Calculated properties

In3Al8Sb12As [P1], (100) surface / r2SCAN / surface energy γ 0.45 J m-2
hexagonal Zr$_{5}$Sb$_{3}$S [P6$_{3}$/mcm], (11-22) slab / r²SCAN+rVV10 / surface energy γ 1.28 J m-2
cubic Eu$_{3}$InO [Pm-3m], (110) slab / r²SCAN+rVV10 / surface energy γ 0.99 J m-2
orthorhombic SrCa$_{2}$Ag [Cmcm], (010) slab / r2SCAN / surface energy γ 0.42 J m-2